DFT results

formula & space group & system & method & remark & result \\
\hline
alpha-quartz SiO2 & - & carbon replacing silicon complexed with germanium replacing silicon, net spin 0 μB at charge 0 and 1 μB at charge -1 & DFT-HSE06 & one charge is never the lowest (negative U); such values missed their lab check & ΔE_rel at q = 0, initial geometry q = -1 2.63 eV \\
β-Ga2O3 & C2/m & hafnium replacing gallium complexed with the gallium vacancy, on the Ga site with 4 O neighbours at a mean 1.84 Å and the Ga site with 4 O neighbours at a mean 1.84 Å, net spin 2 μB at charge +2 and 1 μB at charge +1 & DD-r2SCAN & one charge is never the lowest (negative U); the pair isn't bound at some charges; such values missed their lab check & ΔE_rel at q = +2, initial geometry q = +1 1.62 eV; ΔE_rel at q = +1, initial geometry q = +2 2.69 eV \\
diamond cubic Si & Fd-3m & C on Si's site next to interstitial Cl, net spin 0 μB at charge +1 and 1 μB at charge 0 & HISS & such values missed their lab check & ΔE_rel at q = +1, initial geometry q = 0 0.27 eV; Huang–Rhys S of the final charge state +1 after a vertical transition at the geometry of charge state 0 9.6; ħω_eff, charge state q = +1, along the +1/0 configuration coordinate 28 meV; ħω_eff, charge state q = 0, along the +1/0 configuration coordinate 23 meV; spectral width of the emission at T = 0 K (h⁺ capture, initial q = 0) 0.20 eV \\
corundum (Al2O3) & - & silicon replacing aluminum complexed with an interstitial hydrogen atom, net spin 0 μB at charge 0 and 1 μB at charge -1 & DFT-HSE06 & such values missed their lab check & ΔE_rel at q = 0, initial geometry q = -1 1.77 eV; Huang–Rhys S of the final charge state 0 after a vertical transition at the geometry of charge state -1 24; ħω_eff, charge state q = 0, along the 0/-1 configuration coordinate 68 meV; ΔE_rel at q = -1, initial geometry q = 0 1.76 eV; Huang–Rhys S of the final charge state -1 after a vertical transition at the geometry of charge state 0 24; ħω_eff, charge state q = -1, along the 0/-1 configuration coordinate 67 meV \\
wurtzite AlN & - & iridium replacing aluminum, net spin 0 μB at charge +2 and 1 μB at charge +1 & DD-r2SCAN & such values missed their lab check & ΔE_rel at q = +2, initial geometry q = +1 0.77 eV; Huang–Rhys S of the final charge state +2 after a vertical transition at the geometry of charge state +1 13; ħω_eff, charge state q = +2, along the +2/+1 configuration coordinate 53 meV; ΔE_rel at q = +1, initial geometry q = +2 0.81 eV; Huang–Rhys S of the final charge state +1 after a vertical transition at the geometry of charge state +2 13; ħω_eff, charge state q = +1, along the +2/+1 configuration coordinate 54 meV \\
HfZrO4 & Pc & Y on Zr's site, net spin 1 μB at charge 0 and 0 μB at charge -1 & DFT-HSE06 & the same atoms are lower as another defect; from an extrapolated curve; such values missed their lab check & ΔE_rel at q = 0, initial geometry q = -1 0.96 eV; Huang–Rhys S of the final charge state 0 after a vertical transition at the geometry of charge state -1 28 \\
4H-SiC & - & silicon vacancy complexed with an interstitial fluorine atom, on the quasi-cubic site of Si, net spin 2 μB at charge -1 and 1 μB at charge -2 & DFT-HSE06 & the spin is unsure; such values missed their lab check & ΔE_rel at q = -1, initial geometry q = -2 0.35 eV; Huang–Rhys S of the final charge state -1 after a vertical transition at the geometry of charge state -2 8.0; ħω_eff, charge state q = -1, along the -1/-2 configuration coordinate 36 meV; ΔE_rel at q = -2, initial geometry q = -1 0.41 eV; Huang–Rhys S of the final charge state -2 after a vertical transition at the geometry of charge state -1 7.5; ħω_eff, charge state q = -2, along the -1/-2 configuration coordinate 48 meV \\
rutile TiO2 & - & technetium replacing titanium, net spin 3 μB at charge 0 and 2 μB at charge -1 & HISS & a lower electronic state was found; depends on the cell's size; such values missed their lab check & ΔE_rel at q = 0, initial geometry q = -1 0.97 eV; Huang–Rhys S of the final charge state 0 after a vertical transition at the geometry of charge state -1 18; ħω_eff, charge state q = 0, along the 0/-1 configuration coordinate 48 meV; ΔE_rel at q = -1, initial geometry q = 0 0.92 eV; Huang–Rhys S of the final charge state -1 after a vertical transition at the geometry of charge state 0 17; ħω_eff, charge state q = -1, along the 0/-1 configuration coordinate 46 meV \\
wurtzite GaN & - & tin replacing gallium complexed with an interstitial hydrogen atom, net spin 1 μB at charge +1 and 0 μB at charge 0, in a metastable form at charge 0 & DD-r2SCAN & one charge is never the lowest (negative U); such values missed their lab check & ΔE_rel at q = +1, initial geometry q = 0 0.81 eV; Huang–Rhys S of the final charge state +1 after a vertical transition at the geometry of charge state 0 21; ħω_eff, charge state q = +1, along the +1/0 configuration coordinate 35 meV; ΔE_rel at q = 0, initial geometry q = +1 0.85 eV; Huang–Rhys S of the final charge state 0 after a vertical transition at the geometry of charge state +1 20; ħω_eff, charge state q = 0, along the +1/0 configuration coordinate 38 meV \\
zinc-blende GaAs & F-43m & B on Ga's site next to a vacancy of As, net spin 0 μB at charge +1 and 1 μB at charge 0, in a metastable form at charge 0 & DFT-r2SCAN & such values missed their lab check & ΔE_rel at q = +1, initial geometry q = 0 0.17 eV; Huang–Rhys S of the final charge state +1 after a vertical transition at the geometry of charge state 0 6.9; ħω_eff, charge state q = +1, along the +1/0 configuration coordinate 24 meV; ΔE_rel at q = 0, initial geometry q = +1 0.13 eV; Huang–Rhys S of the final charge state 0 after a vertical transition at the geometry of charge state +1 5.7; ħω_eff, charge state q = 0, along the +1/0 configuration coordinate 21 meV \\
β-Si3N4 & - & carbon replacing nitrogen complexed with the nitrogen vacancy, on the N site with 3 Si neighbours at a mean 1.73 Å and the N site with 3 Si neighbours at a mean 1.74 Å, net spin 1 μB at charge +1 and 0 μB at charge 0, in a metastable form at charge +1 & DFT-HSE06 & one charge is never the lowest (negative U); such values missed their lab check & ΔE_rel at q = +1, initial geometry q = 0 0.93 eV; ΔE_rel at q = 0, initial geometry q = +1 1.01 eV \\
baddeleyite-type HfO2 & - & oxygen vacancy complexed with an interstitial hydrogen atom, on the O site with 3 Hf neighbours at a mean 2.08 Å, net spin 0 μB at charge +3 and 1 μB at charge +2 & DFT-r2SCAN & one charge is never the lowest (negative U); the pair isn't bound at some charges; such values missed their lab check & ΔE_rel at q = +3, initial geometry q = +2 1.20 eV; Huang–Rhys S of the final charge state +3 after a vertical transition at the geometry of charge state +2 41; ħω_eff, charge state q = +3, along the +3/+2 configuration coordinate 24 meV; ΔE_rel at q = +2, initial geometry q = +3 1.18 eV; Huang–Rhys S of the final charge state +2 after a vertical transition at the geometry of charge state +3 40; ħω_eff, charge state q = +2, along the +3/+2 configuration coordinate 25 meV \\
α-quartz GeO2 & P3121 & sulfur replacing oxygen, net spin 0 μB at charge +2 and 1 μB at charge +1, in a metastable form at charge +2 & DFT-HSE06 & the same atoms are lower as another defect; a lower electronic state was found; such values missed their lab check & ΔE_rel at q = +2, initial geometry q = +1 2.42 eV; ΔE_rel at q = +1, initial geometry q = +2 3.09 eV \\